DFT results

## Sr + Tl system (two neutral atoms in free space), lowest electronic state found, spin-unrestricted
scalar-relativistic ωB97M-V results
remark: unlike r2SCAN's
net number of unpaired spins (0.6 Å apart): 3
net number of unpaired spins (1.5 Å apart): 1
net number of unpaired spins (1.6 Å apart): 1
net number of unpaired spins (2.8 Å apart): 1